Simulation summary

Crystal  System  Functional  Remark  log10(r_net / s⁻¹) per site at 150 °C, competing reactions neglected  log10(r_net / s⁻¹) per site at 250 °C, competing reactions neglected  log10(r_net / s⁻¹) per site at 350 °C, competing reactions neglected
amorphous SiO2 with 4.1 OH per nm²  reaction O-H* + HfCp(NMe2)3 → O-Hf(C5H5)(NMe2)2* + HNMe2 (HfCp(NMe2)3 = (cyclopentadienyl)tris(dimethylamido)hafnium) at a full inhibitor layer of 1,3-dimethylimidazol-2-ylidene (bound by IMe + H* → C5H9N2*; 0.7 per nm²), 1.45 nm² cell, gas at 10 Pa  transition-state theory on rev-vdW-DF2//r2SCAN+rVV10  not checked against measurements; an unconfirmed saddle; one patch of a glass that a learned potential made; the separated products may be too high; the slab has a lower form; with estimated vibrations  4.1  4.0  3.6